Simulation summary

At the HSE06+SOC level, Ge2SiSn (No. 122) shows an intrinsic charge-carrier density (n_i, 600 K) of 5e+15 cm⁻³ and an intrinsic charge-carrier density (n_i, 900 K) of 2.2e+17 cm⁻³.
According to HSE06+SOC, RbSc5Te8 (No. 12) has an intrinsic charge-carrier density (n_i, 600 K) of 5.3e+16 cm⁻³ and an intrinsic charge-carrier density (n_i, 900 K) of 1.2e+18 cm⁻³.
According to r²SCAN+SOC, ClGa4La3 (No. 140) (remark: The undoped crystal's own electrons and holes change the coefficient by 10 μV/K or more up to 10²¹ per cm³ at 300 K, up to 10²¹ at 600 K and up to 10²¹ at 900 K, and the second set's often at heavier doping and lower temperature too. Those values, of which some even have their sign reversed, hang on the overlap, and on giving electrons and holes the same relaxation time. r2SCAN can close a real gap. HSE06 gives these bands no gap) has an intrinsic charge-carrier density (n_i, 300 K) of 9.8e+20 cm⁻³, an intrinsic charge-carrier density (n_i, 600 K) of 1.1e+21 cm⁻³ and an intrinsic charge-carrier density (n_i, 900 K) of 1.2e+21 cm⁻³.
At the r²SCAN+SOC level, AsNiTa (No. 62) (remark: The undoped crystal's own electrons and holes change the coefficient by 10 μV/K or more up to 10²¹ per cm³ at 300 K, up to 10²¹ at 600 K and up to 10²¹ at 900 K, and the second set's often at heavier doping and lower temperature too. Those values hang on the overlap, and on giving electrons and holes the same relaxation time. r2SCAN can close a real gap. HSE06 gives these bands no gap) shows an intrinsic charge-carrier density (n_i, 300 K) of 1.8e+20 cm⁻³, an intrinsic charge-carrier density (n_i, 600 K) of 3.1e+20 cm⁻³ and an intrinsic charge-carrier density (n_i, 900 K) of 5.5e+20 cm⁻³.
At the r²SCAN+SOC level, Ca4OPSb (No. 107) shows an intrinsic charge-carrier density (n_i, 900 K) of 7.4e+15 cm⁻³.
At the HSE06+SOC level, Ca3InP3 (Pnma) shows an intrinsic charge-carrier density (n_i, 900 K) of 1.9e+15 cm⁻³.
According to r²SCAN+SOC, Ga2AlTe3 (C2/m) has an intrinsic charge-carrier density (n_i, 900 K) of 1e+16 cm⁻³.
At the r²SCAN+SOC level, CsCl-type AgLi (remark: The undoped crystal's own electrons and holes change the coefficient by 10 μV/K or more up to 10²⁰ per cm³ at 300 K, up to 10²¹ at 600 K and up to 10²¹ at 900 K, and the second set's often at heavier doping and lower temperature too. Those values, of which some even have their sign reversed, hang on the overlap, and on giving electrons and holes the same relaxation time. r2SCAN can close a real gap. HSE06 gives these bands no gap) shows an intrinsic charge-carrier density (n_i, 300 K) of 7.2e+21 cm⁻³, an intrinsic charge-carrier density (n_i, 600 K) of 7.2e+21 cm⁻³ and an intrinsic charge-carrier density (n_i, 900 K) of 7.3e+21 cm⁻³.
According to HSE06+SOC, Sr3CrN3 (P63/m) has an intrinsic charge-carrier density (n_i, 300 K) of 1.8e+20 cm⁻³, an intrinsic charge-carrier density (n_i, 600 K) of 2.3e+20 cm⁻³ and an intrinsic charge-carrier density (n_i, 900 K) of 3e+20 cm⁻³.
At the r²SCAN+SOC level, Mg2Rh5GeB2 (P4/mbm) (remark: The undoped crystal's own electrons and holes change the coefficient by 10 μV/K or more up to 10²⁰ per cm³ at 300 K, up to 10²⁰ at 600 K and up to 10²¹ at 900 K, and the second set's often at heavier doping and lower temperature too. Those values hang on the overlap, and on giving electrons and holes the same relaxation time. r2SCAN can close a real gap) shows an intrinsic charge-carrier density (n_i, 300 K) of 3.9e+21 cm⁻³, an intrinsic charge-carrier density (n_i, 600 K) of 3.9e+21 cm⁻³ and an intrinsic charge-carrier density (n_i, 900 K) of 4e+21 cm⁻³.
At the HSE06+SOC level, AgAlS4Sn (No. 74) shows an intrinsic charge-carrier density (n_i, 900 K) of 1.8e+16 cm⁻³.
According to HSE06+SOC, Sn4TeSe2S (P2/m) has an intrinsic charge-carrier density (n_i, 300 K) of 2.1e+19 cm⁻³, an intrinsic charge-carrier density (n_i, 600 K) of 3.4e+19 cm⁻³ and an intrinsic charge-carrier density (n_i, 900 K) of 5.7e+19 cm⁻³.
According to r²SCAN+SOC, GeSi3 (No. 115) (remark: The undoped crystal's own electrons and holes change the coefficient by 10 μV/K or more up to 10¹⁸ per cm³ at 600 K and up to 10¹⁹ at 900 K, and the second set's often at heavier doping and lower temperature too. Those values hang on the gap, and on giving electrons and holes the same relaxation time. r2SCAN usually makes a gap too narrow. HSE06 gives these bands a gap of 0.89 eV) has an intrinsic charge-carrier density (n_i, 300 K) of 3e+14 cm⁻³, an intrinsic charge-carrier density (n_i, 600 K) of 1.8e+17 cm⁻³ and an intrinsic charge-carrier density (n_i, 900 K) of 2.3e+18 cm⁻³.
At the HSE06+SOC level, AsSeY (No. 62) shows an intrinsic charge-carrier density (n_i, 300 K) of 1.1e+18 cm⁻³, an intrinsic charge-carrier density (n_i, 600 K) of 7.1e+18 cm⁻³ and an intrinsic charge-carrier density (n_i, 900 K) of 1.8e+19 cm⁻³.
At the HSE06+SOC level, Cd2HgMgSe4 (No. 121) shows an intrinsic charge-carrier density (n_i, 900 K) of 2.4e+15 cm⁻³.
According to HSE06+SOC, perovskite CaO3Pb has an intrinsic charge-carrier density (n_i, 900 K) of 2.5e+15 cm⁻³.
At the r²SCAN+SOC level, skutterudite IrP3 (remark: The undoped crystal's own electrons and holes change the coefficient by 10 μV/K or more up to 10¹⁸ per cm³ at 600 K and up to 10¹⁹ at 900 K, and the second set's often at heavier doping and lower temperature too. Those values hang on the gap, and on giving electrons and holes the same relaxation time. r2SCAN usually makes a gap too narrow. HSE06 gives these bands a gap of 0.78 eV) shows an intrinsic charge-carrier density (n_i, 300 K) of 1.4e+16 cm⁻³, an intrinsic charge-carrier density (n_i, 600 K) of 1.4e+18 cm⁻³ and an intrinsic charge-carrier density (n_i, 900 K) of 7.9e+18 cm⁻³.
According to HSE06+SOC, Bi3AsTe6 (R3m) has an intrinsic charge-carrier density (n_i, 300 K) of 1.5e+18 cm⁻³, an intrinsic charge-carrier density (n_i, 600 K) of 9.6e+18 cm⁻³ and an intrinsic charge-carrier density (n_i, 900 K) of 2.8e+19 cm⁻³.
According to r²SCAN+SOC, Ge3La2Zn6 (No. 189) (remark: The undoped crystal's own electrons and holes change the coefficient by 10 μV/K or more up to 10²⁰ per cm³ at 300 K, up to 10²⁰ at 600 K and up to 10²¹ at 900 K, and the second set's often at heavier doping and lower temperature too. Those values, of which some even have their sign reversed, hang on the overlap, and on giving electrons and holes the same relaxation time. r2SCAN can close a real gap. HSE06 gives these bands no gap) has an intrinsic charge-carrier density (n_i, 300 K) of 2.7e+20 cm⁻³, an intrinsic charge-carrier density (n_i, 600 K) of 3.1e+20 cm⁻³ and an intrinsic charge-carrier density (n_i, 900 K) of 3.9e+20 cm⁻³.
According to HSE06+SOC, As2LaP (No. 6) has an intrinsic charge-carrier density (n_i, 300 K) of 2.8e+18 cm⁻³, an intrinsic charge-carrier density (n_i, 600 K) of 1.3e+19 cm⁻³ and an intrinsic charge-carrier density (n_i, 900 K) of 3.6e+19 cm⁻³.
At the r²SCAN+SOC level, Ag2HgS3SeSi (No. 8) (remark: The undoped crystal's own electrons and holes change the coefficient by 10 μV/K or more up to 10¹⁸ per cm³ at 600 K and up to 10¹⁹ at 900 K, and the second set's often at heavier doping and lower temperature too. Those values, of which some even have their sign reversed, hang on the gap, and on giving electrons and holes the same relaxation time. r2SCAN usually makes a gap too narrow. HSE06 gives these bands a gap of 1.33 eV) shows an intrinsic charge-carrier density (n_i, 600 K) of 5.1e+16 cm⁻³ and an intrinsic charge-carrier density (n_i, 900 K) of 9.1e+17 cm⁻³.
At the HSE06+SOC level, Ge3PtSr (No. 107) shows an intrinsic charge-carrier density (n_i, 300 K) of 3.2e+21 cm⁻³, an intrinsic charge-carrier density (n_i, 600 K) of 3.3e+21 cm⁻³ and an intrinsic charge-carrier density (n_i, 900 K) of 3.3e+21 cm⁻³.
At the r²SCAN+SOC level, Ag2O4Sr (No. 88) (remark: The undoped crystal's own electrons and holes change the coefficient by 10 μV/K or more up to 10¹⁹ per cm³ at 900 K, and the second set's often at heavier doping and lower temperature too. Those values hang on the gap, and on giving electrons and holes the same relaxation time. r2SCAN usually makes a gap too narrow. HSE06 gives these bands a gap of 2.47 eV; The holes are so heavy that they may hop rather than move in bands, which the calculation assumes) shows an intrinsic charge-carrier density (n_i, 900 K) of 4.9e+17 cm⁻³.
According to r²SCAN+SOC, Bi2Ge3Te6 (R-3m) (remark: The undoped crystal's own electrons and holes change the coefficient by 10 μV/K or more up to 10¹⁸ per cm³ at 300 K, up to 10²⁰ at 600 K and up to 10²⁰ at 900 K, and the second set's often at heavier doping and lower temperature too. Those values hang on the gap, and on giving electrons and holes the same relaxation time. r2SCAN usually makes a gap too narrow. HSE06 gives these bands a gap of 0.18 eV) has an intrinsic charge-carrier density (n_i, 300 K) of 1.1e+18 cm⁻³, an intrinsic charge-carrier density (n_i, 600 K) of 1.4e+19 cm⁻³ and an intrinsic charge-carrier density (n_i, 900 K) of 4.4e+19 cm⁻³.